DFT results

K2VMnF6 [Fm-3m] | SevenNet-0 (machine-learned potential) | shear modulus (Hill average): 24.80 GPa | Young's modulus (Hill average): 64.81 GPa | elastic constant C11: 98.72 GPa | elastic constant C12: 34.45 GPa | elastic constant C44: 20.84 GPa | Poisson's ratio (Hill average): 0.307
Mg2Zn3S4Se [Imm2] | PET-OMat-S (machine-learned potential) | shear modulus (Hill average): 25.25 GPa | Young's modulus (Hill average): 66.43 GPa | Poisson's ratio (Hill average): 0.316 | longitudinal speed of sound in a polycrystal: 5.243 km/s | transverse speed of sound in a polycrystal: 2.722 km/s | elastic Debye temperature: 323.6 K
Cs2PdH6 [Fm-3m] | GGA-PBEsol | shear modulus (Hill average): 5.55 GPa | Young's modulus (Hill average): 14.66 GPa | elastic constant C11: 20.86 GPa | elastic constant C12: 9.90 GPa | elastic constant C44: 5.60 GPa
AgBiSCl2 [Cmcm] | r²SCAN | shear modulus (Hill average): 17.09 GPa | Young's modulus (Hill average): 45.27 GPa | Poisson's ratio (Hill average): 0.325 | longitudinal speed of sound in a polycrystal: 3.385 km/s | transverse speed of sound in a polycrystal: 1.725 km/s